Computed values

Compound & Case & Theory & Remark & Result \\
\hline
short-circuited LaNiO3(001)/HfO2(001)/LaNiO3(001) capacitor with a polar Pca2_1 film and NiO2-terminated electrodes & 8 cation planes thick, cubic perovskite LaNiO3 strained to fit the film, abrupt single-domain model, polarization counted from cubic fluorite & r2SCAN+rVV10 & not checked against measurements; the electrode is strained by up to 6.6%; an electrode reconstructed & out-of-plane lattice strain in the center of the film relative to bulk under the same in-plane strain 0.0 % \\
tetragonal (P4mm) PbTiO3(001) sandwiched between RuO2-terminated SrRuO3(001) electrodes under short-circuit conditions & ferroelectric thickness 17 cation layers, PbO terminal planes, -1% strain along both in-plane axes, cubic perovskite SrRuO3 contacts strained to match the film, ideally abrupt interfaces, one domain & r2SCAN+rVV10 & not checked against measurements & out-of-plane lattice strain in the center of the film relative to bulk under the same in-plane strain -2.9 %; mean cation–anion relative polar displacement along the plane normal in the bulk 0.47 angstrom \\
tetragonal (P4mm) KNbO3(001) sandwiched between VO2-terminated SrVO3(001) electrodes under short-circuit conditions & tFE = 17 cation layers, KO-terminated, cubic perovskite SrVO3 strained to the FE lattice, sharp interfaces, single domain & r2SCAN+rVV10 & not checked against measurements & out-of-plane lattice strain in the center of the film relative to bulk under the same in-plane strain -0.2 %; mean cation–anion relative polar displacement along the plane normal in the bulk 0.14 angstrom \\
short-circuited Ir(001)/PbTiO3(001)/Ir(001) capacitor with a tetragonal P4mm film & 17 cation planes thick, ending in TiO2, fcc Ir strained to fit the film, abrupt single-domain model & r2SCAN+rVV10 & not checked against measurements & out-of-plane lattice strain in the center of the film relative to bulk under the same in-plane strain -1.7 %; mean cation–anion relative polar displacement along the plane normal in the bulk 0.41 angstrom \\
tetragonal (P4mm) PbZr0.5Ti0.5O3(001) sandwiched between SrO-terminated SrRuO3(001) electrodes under short-circuit conditions & 17 cation planes thick, ending in (Zr,Ti)O2, ordered alloy, cubic perovskite SrRuO3 strained to fit the film, abrupt single-domain model & r2SCAN+rVV10 & not checked against measurements & out-of-plane lattice strain in the center of the film relative to bulk under the same in-plane strain -1.5 %; mean cation–anion relative polar displacement along the plane normal in the bulk 0.42 angstrom \\
w-GaN(0001) capacitor (Mo(110) electrodes, shorted, V = 0) & 8 cation layers, mismatch taken up by straining the bcc Mo, abrupt interfaces, no domain walls & r2SCAN+rVV10 & not checked against measurements & out-of-plane lattice strain in the center of the film relative to bulk under the same in-plane strain -0.1 %; mean cation–anion relative polar displacement along the plane normal in the bulk 0.64 angstrom \\
shorted MIM structure with iridium-terminated IrAl(001) plates and a (001)-oriented P4mm BaTiO3 insulator & 17 cation layers, TiO2-terminated, CsCl-type IrAl strained to match the film, abrupt interfaces, single domain & r2SCAN+rVV10 & not checked against measurements; the electrode is strained by up to 6.2% & out-of-plane lattice strain in the center of the film relative to bulk under the same in-plane strain -0.7 % \\
shorted MIM capacitor with a wurtzite Al0.67Sc0.33N(0001) layer and SrMoO3(001) electrodes (SrO termination) & 8 cation planes thick, ordered alloy with zigzag chains of the rarer cation, cubic perovskite SrMoO3 strained to fit the film, abrupt single-domain model & r2SCAN+rVV10 & not checked against measurements; an electrode reconstructed & out-of-plane lattice strain in the center of the film relative to bulk under the same in-plane strain -2.0 % \\
short-circuited Pd(001)/BaTiO3(001)/Pd(001) capacitor with a tetragonal P4mm film & 17 cation planes thick, ending in TiO2, fcc Pd strained to fit the film, abrupt single-domain model & r2SCAN+rVV10 & not checked against measurements & out-of-plane lattice strain in the center of the film relative to bulk under the same in-plane strain -0.7 %; mean cation–anion relative polar displacement along the plane normal in the bulk 0.14 angstrom \\
a shorted capacitor of tetragonal (P4mm) BaTiO3 (001) between SrO-ended SrRuO3(001) electrodes & 17 cation planes thick, ending in TiO2, at -1% biaxial strain, cubic perovskite SrRuO3 strained to fit the film, abrupt single-domain model & r2SCAN+rVV10 & not checked against measurements & out-of-plane lattice strain in the center of the film relative to bulk under the same in-plane strain -1.1 %; mean cation–anion relative polar displacement along the plane normal in the bulk 0.17 angstrom \\